Simulation summary

Q: What does hybrid DFT (HSE06) give for an O vacancy with added N near the interface of nitrided SiO2 on the polar faces of 4H-SiC (0.9 Å into the amorphous SiO2 from interface 1, the Si face, (0001), of 4H-SiC against nitrided SiO2) (remark: one site in one model; this method missed its lab check)?
A: The isotropic N-14 hyperfine coupling constant of the atom with the largest spin density, charge state 0 is 21.9 MHz.

Task: estimate the hybrid DFT (HSE06) result for Ga vacancy near the interface of coherently strained Al0.25Ga0.75N on GaN(0001) (distance 1.6 Å into the Al0.25Ga0.75N from interface 1, Ga-face GaN(0001) against Al0.25Ga0.75N, site coordinated by 4 N) (remark: one site in one model; this method missed its lab check).
Answer: isotropic N-14 hyperfine coupling constant of the atom with the largest spin density, charge state -2 38.6 MHz

Q: What does hybrid DFT (HSE06) give for a gallium vacancy near the interface of SiO2 with the two polar faces of Al0.25Ga0.75N (d = 3.2 Å from interface 1 on the Al0.25Ga0.75N side, metal-polar Al0.25Ga0.75N (0001) contacting SiO2, 4×N coordination) (remark: one site in one model; this method missed its lab check)?
A: The isotropic N-14 hyperfine coupling constant of the atom with the largest spin density, charge state -1 is 17.9 MHz.

Task: estimate the hybrid DFT (HSE06) result for N on O's site with added H near the interface of amorphous Al2O3 on amorphous InGaZnO4 (6.5 Å into the amorphous InGaZnO4 from interface 1) (remark: one site in one model; this method missed its lab check).
Answer: isotropic N-14 hyperfine coupling constant of the atom with the largest spin density, charge state +1 29.1 MHz